{"compound": "amorphous In-Zn oxide (In:Zn = 2:1)", "system": "O atom (bonded to 3 In; 3.96 Å from the defect) at an O vacancy with one H 4.4 Å away (charge -1; as H on metal; the missing O was bonded to 2 In and 2 Zn; the metals nearest to the vacant site are In at 1.8 Å, In at 2.0 Å, Zn at 2.2 Å, Zn at 3.2 Å and In at 3.5 Å)", "method": "r2SCAN meta-GGA", "remark": "such values missed their lab check; a learned potential made the glass; the structure isn't a minimum in HSE06; it may ionize in a larger cell; metals trap two of the electrons, and in HSE06 such forms are almost never as stable as charge +1", "quadrupole coupling C_Q of ¹⁷O [MHz]": 4.21, "field-gradient asymmetry η": 0.10}
{"compound": "amorphous Ga-Zn oxide (Ga:Zn = 1:2)", "system": "O atom (bonded to 1 Ga and 3 Zn; 3.12 Å from the defect) at an O vacancy (charge 0; the missing O was bonded to 4 Zn; nearest metals Zn at 1.4 Å, Zn at 1.4 Å, Zn at 1.7 Å, Zn at 3.1 Å and Zn at 3.4 Å)", "method": "HSE06 on r²SCAN geometries", "remark": "such values missed their lab check; a learned potential made the glass", "quadrupole coupling C_Q of ¹⁷O [MHz]": -2.26}
{"compound": "a-In–Ga–Zn–O with cation ratio In:Ga:Zn = 2:3:1", "system": "O atom (bonded to 1 In and 2 Ga; 3.38 Å from the defect) at interstitial H (charge +1; as a hydroxyl; nearest metals Zn at 2.3 Å, Zn at 2.4 Å, Ga at 2.4 Å, Ga at 2.5 Å and In at 3.0 Å)", "method": "LAK on r²SCAN geometries", "remark": "such values missed their lab check; a learned potential made the glass", "quadrupole coupling C_Q of ¹⁷O [MHz]": 3.21}
{"compound": "amorphous In-Ga oxide (In:Ga = 1:2)", "system": "O atom (bonded to 1 In and 2 Ga; 3.42 Å from the defect) at interstitial H (charge -1; as a hydroxyl; nearest metals Ga at 2.4 Å, In at 2.8 Å, Ga at 2.9 Å, Ga at 3.1 Å and Ga at 3.4 Å)", "method": "LAK on r²SCAN geometries", "remark": "such values missed their lab check; a learned potential made the glass; metals trap two of the electrons, and in HSE06 such forms are almost never as stable as charge +1", "quadrupole coupling C_Q of ¹⁷O [MHz]": 5.41}
{"compound": "amorphous GaZnO_x (Ga/Zn = 2/1)", "system": "O atom (bonded to 2 Ga and 1 Zn; 3.07 Å from the defect) at an O vacancy holding one H (charge -1; as H on metal; the missing O was bonded to 3 Ga; nearest metals Ga at 1.6 Å, Ga at 1.7 Å, Ga at 2.2 Å, Zn at 3.3 Å and Ga at 3.5 Å)", "method": "r2SCAN meta-GGA", "remark": "such values missed their lab check; a learned potential made the glass; metals trap two of the electrons", "quadrupole coupling C_Q of ¹⁷O [MHz]": 4.59, "field-gradient asymmetry η": 0.09}
{"compound": "amorphous InGaO_x (In/Ga = 2/1)", "system": "O atom (bonded to 2 In and 1 Ga; 2.76 Å from the defect) at interstitial H (charge -1; as a hydroxyl; nearest metals In at 2.5 Å, Ga at 2.7 Å, In at 2.8 Å, In at 2.8 Å and Ga at 2.9 Å)", "method": "r2SCAN meta-GGA", "remark": "such values missed their lab check; a learned potential made the glass; it may ionize in a larger cell; metals trap two of the electrons, and in HSE06 such forms are almost never as stable as charge +1; includes a lasting rearrangement of the glass", "quadrupole coupling C_Q of ¹⁷O [MHz]": 3.98, "field-gradient asymmetry η": 0.69}
{"compound": "a-In–Ga–Zn–O with cation ratio In:Ga:Zn = 3:2:1", "system": "O atom (bonded to 2 In and 2 Zn; 3.68 Å from the defect) at an O vacancy (charge +2; the missing O was bonded to 2 In, 1 Ga and 1 Zn; nearest metals Ga at 2.0 Å, In at 2.1 Å, Zn at 2.2 Å, In at 2.2 Å and In at 3.4 Å)", "method": "HSE06 on r²SCAN geometries", "remark": "such values missed their lab check; a learned potential made the glass", "quadrupole coupling C_Q of ¹⁷O [MHz]": -1.75}
{"compound": "a-In–Ga–Zn–O with cation ratio In:Ga:Zn = 3:1:2", "system": "O atom (bonded to 2 In and 2 Zn; 3.65 Å from the defect) at interstitial H (charge +1; as a hydroxyl; nearest metals In at 2.4 Å, In at 2.4 Å, Ga at 2.4 Å, Zn at 2.6 Å and Zn at 3.2 Å)", "method": "LAK on r²SCAN geometries", "remark": "such values missed their lab check; a learned potential made the glass; the sign means little, as η is near 1", "quadrupole coupling C_Q of ¹⁷O [MHz]": -0.81}
{"compound": "amorphous InZnO_x (In/Zn = 1/5)", "system": "O atom (bonded to 1 In and 3 Zn at 1.98 to 2.13 Å) (the lower in coupling of 2 such), defect-free, melt-quenched sample 6", "method": "HSE06 on r²SCAN geometries", "remark": "such values missed their lab check; a learned potential made the glass; the sign means little, as η is near 1", "quadrupole coupling C_Q of ¹⁷O [MHz]": 1.14}
{"compound": "amorphous GaZnO_x (Ga/Zn = 5/1)", "system": "O atom (bonded to 2 Ga and 1 Zn; 2.69 Å from the defect) at an O vacancy holding one H (charge -1; as H on metal; the missing O was bonded to 3 Ga; nearest metals Ga at 1.6 Å, Ga at 1.7 Å, Ga at 2.2 Å, Ga at 3.2 Å and Ga at 3.3 Å)", "method": "LAK on r²SCAN geometries", "remark": "such values missed their lab check; a learned potential made the glass; metals trap two of the electrons", "quadrupole coupling C_Q of ¹⁷O [MHz]": 6.21}
{"compound": "a-In–Ga–Zn–O with cation ratio In:Ga:Zn = 3:1:1", "system": "O atom (bonded to 2 In and 1 Ga; 2.95 Å from the defect) at interstitial H (charge +1; as a hydroxyl; nearest metals Zn at 2.4 Å, Zn at 2.4 Å, In at 2.7 Å, In at 2.9 Å and Ga at 3.0 Å)", "method": "HSE06 on r²SCAN geometries", "remark": "such values missed their lab check; a learned potential made the glass", "quadrupole coupling C_Q of ¹⁷O [MHz]": 3.67}
{"compound": "amorphous InZnO_x (In/Zn = 1/1)", "system": "O atom (bonded to 1 In and 2 Zn; 3.27 Å from the defect) at an O vacancy holding one H (charge -1; as H on metal; the missing O was bonded to 1 In and 2 Zn; nearest metals Zn at 1.7 Å, Zn at 1.9 Å, In at 2.1 Å, Zn at 3.3 Å and Zn at 3.5 Å)", "method": "r2SCAN meta-GGA", "remark": "such values missed their lab check; a learned potential made the glass; it may ionize in a larger cell; metals trap two of the electrons, and in HSE06 such forms are almost never as stable as charge +1", "quadrupole coupling C_Q of ¹⁷O [MHz]": 4.83, "field-gradient asymmetry η": 0.18}